DFT results

Q: What does r²SCAN+rVV10 give for one H2O molecule on defect-free suspended single-layer InSe (at the transition state for permeation) (remark: bonds of the sheet break open)?
A: The Δr_In, mean in-plane displacement of the nearest In atoms away from the guest is 0.44 Å and the Δr_Se, mean in-plane displacement of the nearest Se atoms away from the guest is 1.16 Å.

Q: What does r²SCAN+rVV10 give for one Ne atom on a free-standing trigonal prismatic (1H) WSe2 monolayer with one top-plane Se atom removed (in its potential minimum located within the opening) (remark: new bonds form within the sheet)?
A: The Δr_Se, mean in-plane displacement of the nearest Se atoms away from the guest is 0.15 Å, the maximum displacement d_max of any atom in the sheet is 1.71 Å and the net spin moment is 0.00 Bohr magnetons.

Q: What does r²SCAN+rVV10 give for one He atom on a free-standing trigonal prismatic (1H) MoTe2 monolayer with one top-plane Te atom removed (at the transition state for permeation)?
A: The Δr_Te, mean in-plane displacement of the nearest Te atoms away from the guest is 0.23 Å, the maximum displacement d_max of any atom in the sheet is 0.28 Å, the sheet deformation energy is 0.89 eV, the net spin moment is 0.00 Bohr magnetons, the magnitude of the largest atomic moment opposing the main one, in its PAW sphere is 1.02 Bohr magnetons and the μ_max (PAW sphere) is 1.04 Bohr magnetons.